First-principles data

La5 Ni2 Sn1 (112) (I4/mcm); learned potential, on a structure that it relaxed and DFT didn't; hydrogen adsorption energy predicted by a machine-learning interatomic potential on a structure optimised by the potential rather than by DFT -0.83 eV; carbon adsorption energy predicted by a machine-learning interatomic potential on a structure optimised by the potential rather than by DFT 1.12 eV; E_ads(H) − E_ads(C) from an MLIP (MLIP-relaxed structure, no DFT relaxation) -1.96 eV